Task: estimate the rev-vdW-DF2 result for Ta substituted for one Si atom 5.1 Å below the Si-terminated C49-TiSi2(021) surface (b the longest axis and a the shortest) (remark: the real surface would probably be partly covered by its own adatoms).
Answer: h_Ta above the clean-surface top atomic plane -4.95 Å, Δr(Ta) relative to the lattice site 0.14 Å, Ta–Si nearest-neighbour distance 2.59 Å, Ta–Ti nearest-neighbour distance 2.69 Å, Bader charge on Ta 0.47 e and Δr_max (host atoms) 0.20 Å

Q: What does rev-vdW-DF2 give for Sc-terminated ScSi(010) with one Si atom 2.1 Å below the surface replaced by Ta (axis convention c < a < b, Ta does not stay on the substitutional site) (remark: a host atom moved far off its site)?
A: The h_Ta above the clean-surface top atomic plane is -1.39 Å, the Δr(Ta) relative to the lattice site is 1.00 Å, the Ta–Si nearest-neighbour distance is 2.58 Å, the Ta–Sc nearest-neighbour distance is 2.74 Å, the Bader charge on Ta is -0.71 e and the Δr_max (host atoms) is 1.41 Å.